As2STe2 in R-3m / r2SCAN+rVV10 / density: 5.652 g/cm³ / mean distance to the nearest neighbour: 2.757 Å / lattice constant a: 3.906 Å / lattice constant c: 29.16 Å / mean distance from the As site to its 6 nearest neighbours: 2.761 Å
AgRu in P4/mmm / GGA-PBEsol / density: 11.61 g/cm³ / mean distance to the nearest neighbour: 2.616 Å / lattice constant a: 2.616 Å / lattice constant c: 4.365 Å / mean distance from the Ru site to its 12 nearest neighbours: 2.780 Å
Y3Ni2AuAl3 in P-62m / r²SCAN / density: 6.417 g/cm³ / mean distance to the nearest neighbour: 2.745 Å / lattice constant a: 7.066 Å / lattice constant c: 3.962 Å / mean distance from the Au site to its 6 nearest neighbours: 2.656 Å
NbW2Se2Te4 in P3m1 / r2SCAN+rVV10 / density: 8.267 g/cm³ / mean distance to the nearest neighbour: 2.683 Å / lattice constant a: 3.511 Å / lattice constant c: 21.25 Å / mean distance from the W site to its 6 nearest neighbours: 2.719 Å
HgPbZn8Se6Te4 in C2 / HSE / density: 5.811 g/cm³ / mean distance to the nearest neighbour: 2.558 Å / lattice constant a: 5.983 Å / lattice constant b: 30.60 Å / lattice constant c: 5.980 Å / β of the conventional cell: 91.03 °
Sn3Si3P8 in Pm / r²SCAN / density: 3.461 g/cm³ / mean distance to the nearest neighbour: 2.311 Å / lattice constant a: 9.934 Å / lattice constant b: 3.750 Å / lattice constant c: 10.13 Å / β of the conventional cell: 119.0 °
Ba2CoAu in R3m / r²SCAN / density: 5.894 g/cm³ / mean distance to the nearest neighbour: 2.977 Å / lattice constant a: 4.475 Å / lattice constant c: 25.85 Å / mean distance from the Co site to its 3 nearest neighbours: 2.584 Å
KPrCdSe3 in Cmcm / GGA-PBEsol / density: 5.012 g/cm³ / mean distance to the nearest neighbour: 2.784 Å / lattice constant a: 4.297 Å / lattice constant b: 14.59 Å / lattice constant c: 11.19 Å / mean distance from the K site to its 13 nearest neighbours: 3.753 Å
AgGe in P6/mmm / r²SCAN / density: 7.320 g/cm³ / mean distance to the nearest neighbour: 2.764 Å / lattice constant a: 5.662 Å / lattice constant c: 4.425 Å / mean distance from the Ge site to its 6 nearest neighbours: 2.777 Å
Cu3VSe2Te2 in I-4m2 / HSE / density: 5.531 g/cm³ / mean distance to the nearest neighbour: 2.420 Å / lattice constant a: 8.223 Å / lattice constant c: 11.63 Å
Nb3Co8Zn in P3m1 / GGA-PBEsol / density: 9.412 g/cm³ / mean distance to the nearest neighbour: 2.428 Å / lattice constant a: 4.671 Å / lattice constant c: 7.616 Å / mean distance from the Co site to its first shell of neighbours: 2.526 Å
BaTiO3 in P3m1 / r²SCAN / density: 5.616 g/cm³ / mean distance to the nearest neighbour: 2.122 Å / lattice constant a: 3.565 Å / lattice constant c: 6.265 Å / mean distance from the O site to its first shell of neighbours: 2.364 Å; vs lab value: BaTiO3 (tetragonal, P4mm): density 6.08 g/cm³ (293 K)
Ag10Au2In3Bi in Pmmm / r²SCAN / density: 11.10 g/cm³ / mean distance to the nearest neighbour: 2.936 Å / lattice constant a: 5.923 Å / lattice constant b: 5.963 Å / lattice constant c: 8.578 Å / mean distance from the Ag site to its 12 nearest neighbours: 2.992 Å
B2NSb in R3m / r²SCAN / density: 5.363 g/cm³ / mean distance to the nearest neighbour: 1.788 Å / lattice constant a: 3.282 Å / lattice constant c: 31.35 Å / mean distance from the N site to its 4 nearest neighbours: 1.844 Å
Pb3SiO5 in I4/mcm / HSE / density: 8.975 g/cm³ / mean distance to the nearest neighbour: 2.020 Å / lattice constant a: 7.029 Å / lattice constant c: 10.93 Å / mean distance from the Pb site to its first shell of neighbours: 2.791 Å
NaLuTe2 in P3m1, ordered, space group P3m1, 38% unlike pairs / r²SCAN / density: 6.101 g/cm³ / mean distance to the nearest neighbour: 3.061 Å / lattice constant a: 4.246 Å / lattice constant c: 31.60 Å